Simulation summary

When B2NP (Cmm2) is calculated with PET-OMAD-S+D3(BJ) (machine-learned potential), the volume is 12.2 Å^3/atom.
When Pb2PTaO6 (Amm2) is calculated with MACE-MPA-0 (machine-learned potential), the volume is 15.3 Å^3/atom.